Calculated properties

Q: What does r2SCAN+rVV10 give for a short-circuited Mo(110)/HfO2(001)/Mo(110) capacitor with a polar Pca2_1 film (8 cation planes thick, bcc Mo strained to fit the film, abrupt single-domain model, polarization counted from cubic fluorite, with 1/2 H added for each outermost cation at its top interface, polarized toward the top interface) (remark: not checked against measurements; includes any change in the interface's reconstruction)?
A: The uncorrected E_add(H) relative to the stoichiometric interface and H2 at 0 K is -0.70 eV per H added.

Q: What does RPBE//rev-vdW-DF2 give for the Al(CH3)2Cl* → Al(CH3)Cl* + CH3* step on a mixed Al/Sc-terminated Al3Sc(111) slab carrying 5.2 co-adsorbed I per nm² (simulation cell of 1.16 nm² in the surface plane) (remark: the layer rearranges into a higher form than its reference, and a lower one may exist; the reactant is unbound in this method, so this means little)?
A: The ETS − EIS, with the adsorbed reactant as initial state is 1.34 eV.

Q: What does PBEsol with a finer k-mesh on r2SCAN+rVV10 geometries give for (001)-oriented polar orthorhombic HfO2 (space group Pca2_1) between short-circuited boron-terminated TiB2(0001) electrodes (8 cation layers, mismatch taken up by straining the AlB2-type TiB2, abrupt interfaces, no domain walls, P = 0 taken at cubic fluorite) (remark: the same calculation in r2SCAN+rVV10 missed its lab check; includes any change in the interface's bonding)?
A: The n-type Schottky barrier for P away from the electrode relative to P toward it is -0.81 eV.

Task: estimate the RPBE//rev-vdW-DF2 result for the reaction Ir(cyclo[CCHCHCHCH])(cod)* → Ir(cod)* + cyclo[CCHCHCHCH]* on Ir(100) (cod: 1,5-cyclooctadiene) (remark: this method puts whole depositions too far uphill; an adsorbate's ring lies on the surface, and has nearly left its metal).
Answer: ΔEr (each adsorbed species calculated separately) 0.00 eV

Task: estimate the PBE0-D3(BJ) on r2SCAN+rVV10 geometries result for the reaction Si-O + HCl → Si-Cl + H-O of one molecule with one Si-O bond in ordinary-density a-SiO2 constructed with a bond-switching algorithm (at one Si–O–Si linkage of 130°, 1.63 Å breaking bond selected for a low-energy final state, target Si bonded to 4 O, leaving O to 2 Si) (remark: barely checked against measurements; the glass is a bond-switching model; probably about 0.2 eV too low, to judge by coupled cluster on molecules).
Answer: transition-state energy relative to the gas-phase molecule and pristine glass 0.81 eV and activation energy Ea from the lowest-energy pre-reaction state at the bond 1.11 eV

Q: What does PW6B95-D3(BJ)//ωB97X-D3(BJ) give for the gas-phase abstraction Co(EtCp)2 + CH3 → Co(cyclo[C(CH2CH2)CHCHCHCH])(EtCp) + CH4 (remark: the same calculation in ωB97M-V missed its lab check on activation energies)?
A: The H(TS) − H(separated reactants) at 298 K on the triplet (S = 1) surface is 42.4 kJ/mol.

Q: What does r2SCAN give for an O atom (bonded to 2 Ga and 1 Zn; 2.75 Å from the defect) at an O vacancy holding two H (charge 0; as two H on metals; the missing O was bonded to 3 Ga; nearest metals Ga at 1.7 Å, Ga at 1.9 Å, Ga at 2.0 Å, Ga at 3.2 Å and Zn at 3.2 Å) in amorphous Ga-Zn oxide (Ga:Zn = 5:1) (remark: not checked against measurements; a learned potential made the glass; includes a lasting rearrangement of the glass; with the core hole its sign may differ)?
A: The initial-state O 1s binding energy relative to the average for oxygen in the defect-free film is 0.05 eV and the initial-state O 1s core-level shift (CLS) from the same atom's binding energy in the pristine structure is -0.01 eV.

Task: estimate the r2SCAN + harmonic transition-state theory result for a •N≡Ga3 center near the interface of Al2SiO5 on GaN(0001) (1.1 Å into the GaN from interface 2, the N face, (000-1), of GaN against Al2SiO5, total charge 0, reaction: N-H + H′2 → N-H′ + HH′) (remark: one path at one site in one model; only H's modes are counted; no tunnelling; not checked against measurements).
Answer: forward H/D kinetic isotope effect at 125 °C 3.4, forward H/D kinetic isotope effect at 400 °C 2.5, hydrogen-to-deuterium isotope effect on the backward reaction rate at 125 °C 3.4 and hydrogen-to-deuterium isotope effect on the backward reaction rate at 400 °C 2.5

Q: What does G0W0@ωB97X-D3(BJ)//ωB97X-D3(BJ) give for gaseous TaCl4(OEt) (name: tetrachloro(ethoxo)tantalum) (remark: not checked against measurements)?
A: The vertical ionization energy from occupied level 19 (counted from the HOMO, degenerate levels as one) is 24.4 eV, the vertical ionization energy from occupied level 20 (counted from the HOMO, degenerate levels as one) is 24.7 eV, the vertical ionization energy from occupied level 21 (counted from the HOMO, degenerate levels as one) is 24.9 eV, the vertical ionization energy from occupied level 22 (counted from the HOMO, degenerate levels as one) is 25.2 eV and the vertical ionization energy from occupied level 23 (counted from the HOMO, degenerate levels as one) is 31.7 eV.

Q: What does r2SCAN-D4/SMD//B3LYP-D4 with no outer waters and a literature proton hydration energy give for the formation of neutral [Cd(C6H4O2)(H2O)3] plus H2O and H⁺ from the [Cd(C6H5O2)(H2O)4]⁺ cation in water (ligand, in any protonation state: catecholate) (remark: the same calculation in ωB97M-V/SMD missed its lab check; the method's mean absolute error on like measurements is 4.0 log units)?
A: The acid ionization constant (pK_a) at 25 °C is 8.0.

Task: estimate the HSE06-D3(BJ)//r2SCAN+rVV10 result for the reaction GeH4(g) + H* → GeH3* + H2(g) (exchange with a surface group; the molecule's Ge atom gives one of its own H atoms to the leaving group, and takes the surface's) at a surface Ge atom on H-covered Ge(111) (1.25 nm² cell) (remark: not checked against measurements).
Answer: precursor-state adsorption energy before reaction (negative = bound) -0.22 eV, E(separated products) − E(separated reactants) -0.53 eV, ΔE_rxn from the separated reactants to the adsorbed products, prior to desorption -0.59 eV and energy required to desorb the gaseous product 0.05 eV

Q: What does HSE06 give for polar orthorhombic (Pca21) HfO2 with Ho on 6.25% of the cation sites and compensating vacancies on 1.56% of the O sites (stress-free, one quasi-random Hf30Ho2O63 cell, single domain, axis 1 the long one and 3 along the polarization as counted from fluorite) (remark: not checked against measurements)?
A: The piezoelectric strain coefficient d33 is -1.6 pm/V, the piezoelectric strain coefficient d31 is -3.4 pm/V, the piezoelectric strain coefficient d32 is -1.6 pm/V, the piezoelectric strain coefficient d15 is -3.4 pm/V, the piezoelectric strain coefficient d24 is 5.6 pm/V and the clamped-film piezoelectric coefficient d33,f along c is -3.04 pm/V.

Q: What does HSE06 give for a Si vacancy plus 3 H atoms near the interface of Si2N2O on an Si(001) substrate (d_int = 3.5 Å (in Si, from interface #1)) (remark: one site in one model; includes a wider rearrangement of the stack; not checked against measurements)?
A: The binding energy (positive if bound) relative to 3 separate atoms of interstitial H 8.4 Å into the Si (Fermi level at the CBM of Si) is 7.09 eV.

Q: What does HSE06 give for the Cu_Zn–N_O pair in wurtzite zinc monoxide [P63mc] (charge -1, spin 1/2, about C3v symmetry, nucleus: Cu with 1 N at 1.87 Å and 3 O at 2.04 Å, part of the defect and with the most spin)?
A: The ∫(ρ↑ − ρ↓) dV over the atom's Voronoi cell is 0.697 electrons, the spin-up minus spin-down s occupation in the atom's PAW sphere is 0.014 electrons, the p-projected spin magnetization within the atom's PAW sphere is 0.019 electrons and the d-orbital spin population in the atom's PAW sphere is 0.631 electrons.

Q: What does PBEsol on HSE06 geometries give for F on O's site next to Y on Hf's site in HfO2 [Pca21] (charge -1, spin 1/2, on the O site with 3 Hf at a mean 2.10 Å, about C1 symmetry, nucleus: Y with 7 O at 2.14 to 2.91 Å and 1 F at 2.36 Å, part of the defect, 3.88 Å from the atom with the most spin) (remark: hardly checked against measurements for such a metal; this charge is never the stable one; the electron may be partly the host's own; the isotropic part lacks core polarization)?
A: The isotropic hyperfine constant a of yttrium-89 is -0.30 MHz and the ⁸⁹Y dipolar hyperfine coupling constant T (A∥ = A_iso + 2T) is -0.10 MHz.

Q: What does PBEsol give for interstitial helium (He_i) diffusion in tetragonal hafnium(IV) silicate [I41/amd] (path: the lowest for long-range travel along one line, charge 0) (remark: not checked against measurements)?
A: The migration energy ΔEm is 0.05 eV, the volume of migration, defined as +∂Em/∂p is 0.3 Å3, the dE_m/dε for in-plane biaxial strain, (001) plane (ε > 0 in tension) is -11 meV/% and the dE_m/dε (uniaxial stress ∥ [100], tensile ε > 0) is -5 meV/%.

Q: What does PBEsol molecular dynamics give for one impact of a neutral 25 eV Ne atom on rearranged form of amorphous Si3N4 with NH2 and NH (incident along the normal, aimed at a point 0.1 Å from the highest Si atom, on a line that passes 0.60 Å from H 0.7 Å above the top and 0.66 Å from N at the top, slab at 0 K) (remark: not checked against measurements; one trajectory, not a mean; a learned potential made the glass)?
A: The reflected Ne kinetic energy is 3.95 eV and the reflected Ne energy as a percentage of its incident energy is 15.8 %.

Q: What does r2SCAN give for an In atom (bonded to 5 O; to 6 O without the defect; 3.33 Å from the defect) at interstitial H (charge -1; as a hydroxyl; nearest metals In at 2.5 Å, In at 2.5 Å, In at 2.6 Å, In at 2.9 Å and In at 2.9 Å) in In-Zn-O in the amorphous phase (In:Zn at. ratio 5:1) (remark: such values missed their lab check, which had only other elements; a learned potential made the glass; the structure isn't a minimum in HSE06; it may ionize in a larger cell; metals trap two of the electrons, and in HSE06 such forms are almost never as stable as charge +1; includes a lasting rearrangement of the glass)?
A: The C_Q(¹¹⁵In) is 180 MHz and the electric field gradient asymmetry parameter is 0.73.

Task: estimate the r2SCAN-D4/SMD//B3LYP-D4 result for the aqueous cleavage of the Si-O bond of Si(CH2CH2CF3)(OH)2-OSiH3 (a cluster model of a low-k film or a silane's monolayer) by HF with H3O⁺ (3 additional explicit water molecules, 1 M preassociated etchant, associative pathway) (remark: this method missed its lab check).
Answer: reactant-complex free energy at 25 °C, referenced to the free reactants 21.8 kJ/mol, Gibbs energy change at 25 °C on going from the separated reactants to transition state 1 (Si-F formation accompanied by 3 H transfers) 67.7 kJ/mol, ΔG of the first intermediate (adduct) vs. separated reactants at 25 °C 34.4 kJ/mol, free energy of the hydrogen-transfer transition state TS2 with respect to the isolated reactants at 25 °C 53.5 kJ/mol, G(INT2, adduct) − G(separated reactants) at 25 °C 49.3 kJ/mol and Gibbs energy ΔG at 25 °C of the third intermediate (an adduct) referenced to infinitely separated reactants 46.3 kJ/mol

Task: estimate the HSE06 on r2SCAN geometries result for an O atom (bonded to 2 In, 1 Ga and 1 Zn; 3.88 Å from the defect) at an O vacancy holding two H (charge 0; as two H on metals; the missing O was bonded to 3 Ga and 1 Zn; nearest metals Ga at 1.7 Å, Ga at 2.0 Å, Ga at 2.4 Å, Zn at 2.7 Å and Ga at 3.5 Å) in In-Ga-Zn oxide (amorphous, 1:4:1 metal atomic ratio) (remark: such values missed their lab check; a learned potential made the glass; the sign means little, as η is near 1).
Answer: ¹⁷O quadrupolar coupling constant C_Q -3.31 MHz

Task: estimate the r2SCAN result for V_O defect in the interface region of Al2O3 on Si(001) (1.0 Å into the amorphous Al2O3 from interface 2, the lower (001) face of Si against Al2O3, at a site bonded to 2 Al + 1 Si, Fermi level at the VBM of Si, against O2 molecules) (remark: one site in one model; not checked against measurements).
Answer: ΔEf, charge state +1 5.57 eV

Q: What does r2SCAN give for the Al_La–Ge_La pair in hexagonal lanthanum(III) oxide [P-3m1] (charge -3, at a 4-fold site of O, C1 symmetry, atom: the defect's Al, with 4 O as neighbours)?
A: The highest single-atom vibrational wavenumber with all other atoms frozen is 552 1/cm, the Einstein wavenumber along the intermediate principal axis (all other atoms fixed) is 495 1/cm and the Einstein-oscillator wavenumber ν̃_E for one atom vibrating along its axis of smallest force constant in an otherwise rigid lattice is 449 1/cm.

Q: What does r2SCAN give for w-Al0.67Sc0.33N:(Si,C) with Si substituting 4.17% of cations and C substituting 4.17% of anions (zero pressure, single Al30Sc16Si2C2N46 SQS realization, uniform (no nucleation or domain walls) switching through the layered hexagonal structure) (remark: the same calculation in r2SCAN+rVV10 missed its lab check; real films switch at far lower fields)?
A: The intrinsic Ec from the steepest slope of the path (forward) is 15.7 MV/cm and the Ec (intrinsic, max. path slope, backward) is 14.3 MV/cm.

Task: estimate the r2SCAN result for SiGe (F-43m) at a substitutional S doping level of 3.7×10²⁰ cm⁻³ (Si-site dopant fraction x = 1.56%) (periodically doped ordered alloy, neutral dopants in the -43m-symmetric configuration, cell held at the pristine r2SCAN size and shape, no spin-orbit interaction) (remark: not checked against measurements; another form is close in energy, and other methods may prefer it; its carriers are neither clearly free nor bound).
Answer: calculated mean energy of the in-gap dopant band (VBM = 0) 0.62 eV, calculated bottom of the impurity band in the band gap, measured from the valence band maximum 0.23 eV, calculated in-gap impurity band maximum above the valence band edge 0.75 eV, filling factor of the impurity band within the energy gap 95 %, S character of the in-gap impurity band 12 % and fraction of the in-gap impurity band localized on the nearest neighbors of S 40 %